DFT results

| Formula | Space group | Case | Theory | Mean radial shift ⟨Δr⟩ of the defect's first neighbours (negative if inward) [Å] | Maximum host-atom displacement [Å] |
|---|---|---|---|---|---|
| PaP₂ | P4/nmm, tetragonal | neutral vacancy on the P sublattice (5-fold site), 24-atom cell | r2SCAN | 0.090 | 0.303 |